Simulation summary

CuNbF₆ [C2/m] by r2SCAN meta-GGA → theoretical direct band gap 0.83 eV
ZrO2: monoclinic ZrO2 with 1 N and 3 H added, and 2 O removed, in charge state +2, structure af73f7 by PBEsol → total energy change from the initial state -4.35 eV
CaCu2S2 [P42/m] by r2SCAN meta-GGA → formation energy per atom -1.1 eV/atom
Na₂CoIrS₄ [P2/m], (111) facet, no spin by r2SCAN+rVV10 → surface energy per unit area 0.8 J m⁻²